DFT results

## the reaction Al(CH3CH(CH2)CH3)3Cl* → Al(CH3CH(CH2)CH3)2Cl* + CH3CH(CH2)CH3* on Al-terminated NiAl(100)
rev-vdW-DF2 results
remark: this method puts whole depositions too far uphill
reaction energy with each species adsorbed separately: -1.08 eV

## α-cristobalite SiO2(101) with 4.9 Cl per nm², etch step (*O)3SiCl + HF(g) → (*O)2SiClF + *OH (HF breaking the Si-O back bond), 1.63 nm² cell
HSE06-D3(BJ)//r2SCAN+rVV10 results
calculated E_g of the thin slab before reaction, surface states included: 7.76 eV
slab HOMO energy vs. vacuum before the reaction step: -9.27 eV
slab conduction band minimum (CBM) including surface states, relative to vacuum, before reaction: -1.51 eV
calculated E_g of the thin slab at the TS, surface states included: 7.24 eV
calculated bandgap of the thin slab with surface states in the adsorbed-product configuration: 7.62 eV

## MoN(0001)/w-ZnO(0001)/MoN(0001) junction in short circuit with N termination of both electrodes, 8 cation planes thick, NiAs-type MoN strained to fit the film, abrupt single-domain model
r2SCAN+rVV10 results
remark: not checked against measurements; an electrode reconstructed
out-of-plane strain at the film center relative to bulk with the same in-plane lattice parameters: -0.4 %

## RhSi (rhodium silicide) (Pnma), Pd at an interstitial site
PBEsol on r2SCAN geometries results
remark: not checked against measurements; it pushes an atom of Rh off its site
dissolution energy of Pd, referenced to bulk Pd: 2.87 eV

## zircon-type O₄SiZr, La on the Zr site, charge +1, spin 1, about C1 symmetry, nucleus: O with 1 Si at 1.68 Å, 1 Zr at 2.23 Å and 1 La at 2.60 Å, 5.15 Å from the atom with the most spin
HSE results
remark: the defect's images may have set the spin's place
oxygen-17 hyperfine interaction tensor eigenvalue closest to zero: 12.3 MHz
¹⁷O HFC principal value A_ii (second largest in magnitude): 13.0 MHz
¹⁷O HFC principal value A_ii (greatest in magnitude): -113 MHz
core-polarization contribution to the ¹⁷O isotropic hyperfine coupling constant: 35.4 MHz

## GaAl7N8 (Cm), K on Al's site, an ordered alloy, on the 2a site with 4 N neighbours at a mean 1.90 Å
HSE results
remark: a lower state may be missing; the host's gap may be too narrow
(-/0) charge transition level above the VBM: 1.57 eV
(-/0) charge transition level below the CBM: 3.66 eV
(2-/-) charge transition level above the VBM: 2.18 eV
(2-/-) charge transition level below the CBM: 3.05 eV

## the reaction AlFI2* → AlI2* + F* on Al-terminated D023-ZrAl3(110)
optB88-vdW//rev-vdW-DF2 results
remark: this method puts whole depositions too far uphill
reaction energy with each species adsorbed separately: 0.23 eV

## the gas-phase abstraction RuH2(PF3)4 + Cl → RuH(PF3)4 + HCl
collision theory for hard spheres 5 Å across results
remark: not checked against measurements; no saddle was found, and the real rate may be far lower
log10 of an upper limit on the rate constant (cm³ molecule⁻¹ s⁻¹) at 100 °C in the high-pressure limit: -9.4
log10 of an upper limit on the rate constant (cm³ molecule⁻¹ s⁻¹) at 200 °C in the high-pressure limit: -9.4
log10 of an upper limit on the rate constant (cm³ molecule⁻¹ s⁻¹) at 300 °C in the high-pressure limit: -9.3
log10 of an upper limit on the rate constant (cm³ molecule⁻¹ s⁻¹) at 400 °C in the high-pressure limit: -9.3